DFT results

formula & symmetry & case & method & remark & result \\
\hline
Hf2Zr2SnS10 & C2/m & - & r²SCAN+D3(BJ) & - & mean layer spacing 5.890 Å \\
Bi$_{8}$Pd$_{3}$Pt & R$\bar{3}$ & - & PET-OMAD-S (machine-learned potential) & without LO-TO splitting & highest phonon wavenumber at q = 0 (without LO–TO splitting) 159 1/cm \\
CuRb$_{2}$Cl$_{2}$Br$_{2}$(100) slab & Cmce & 8.1 Å film & PBEsol & - & max. atomic spin moment m$_{s}$ 0.474 Bohr magnetons \\
Ta3WCo8 & P3m1 & Hf substituting for Ta (next to 12 Co, 1 Ta and 3 W), 1 in 9 & r2SCAN & - & a 4.699 Å; c lattice constant 7.684 Å; average distance from the impurity site to the 16 nearest atoms 2.806 Å; volume change per atom 0.569 % \\